Computed values

free-standing (111) slab of nonpolar orthorhombic (Pbcn) ZrO<sub>2</sub> with 5 cation layers, indexed on a 5.0 × 5.6 × 5.2 Å cell, with 2 × (O replaced by 2 F) on each face per 48 Å² cell; one-shot HSE06 on r²SCAN+rVV10 orbitals and geometries (remark: not checked against measurements; the Pbcn crystal isn't quite a minimum; the k-mesh can miss a band edge); electron affinity (from the bulk band edge, mean of both faces) 3.40 eV
free-standing Hf<sub>0.5</sub>Zr<sub>0.5</sub>O<sub>2</sub> slab (parent phase: monoclinic P21/c, orientation: (-111), cation layers: 3), Hf and Zr in alternate planes, bare; r²SCAN+rVV10 (remark: not checked against measurements; the k-mesh can miss a band edge); electron affinity (from the bulk band edge, mean of both faces) 2.94 eV
free-standing (01-11) film of 2 cation layers cut from hexagonal (P-3m1) La2O3, indexed on a 3.9 × 3.9 × 6.1 Å cell, bare; one-shot HSE06 on r²SCAN+rVV10 orbitals and geometries (remark: not checked against measurements; the k-mesh can miss a band edge); electron affinity (from the bulk band edge, mean of both faces) 0.43 eV
freestanding (001)-oriented brookite (Pbca) TiO<sub>2</sub> film 6 cation layers thick, indexed on a 9.2 × 5.4 × 5.1 Å cell, at +2% biaxial strain, bare; r²SCAN+rVV10 (remark: not checked against measurements; the k-mesh can miss a band edge); electron affinity (from the bulk band edge, mean of both faces) 4.67 eV
a free-standing (100) film of 6 cation layers cut from β (C2/m) Ga2O3, indexed on a 12.2 × 3.0 × 5.8 Å cell, 2×1 cell, with 2 × (O replaced by 2 F) on each face per 35 Å² cell; r²SCAN+rVV10 (remark: not checked against measurements; the k-mesh can miss a band edge); electron affinity (from the bulk band edge, mean of both faces) 6.42 eV
isolated slab with 8 metal-atom layers built from bulk P42/nmc HfO<sub>2</sub> in the (112) orientation, indexed on a 3.6 × 3.6 × 5.2 Å cell, with 3 HF taken up on each face per 36 Å² cell; one-shot HSE06 on r²SCAN+rVV10 orbitals and geometries (remark: not checked against measurements; it may have no barrier to the lower form; sensitive to the arrangement of H; only metastable; the k-mesh can miss a band edge); electron affinity (from the bulk band edge, mean of both faces) 2.29 eV
freestanding (100)-oriented film of rocksalt ZnO (Fm-3m, 4 cation layers thick), bare; one-shot HSE06 on r²SCAN+rVV10 orbitals and geometries (remark: not checked against measurements; the k-mesh can miss a band edge); electron affinity (from the bulk band edge, mean of both faces) 3.52 eV